Cu2ZrSc (space group Cmcm, orthorhombic) by r2SCAN → computed band gap 0.0 eV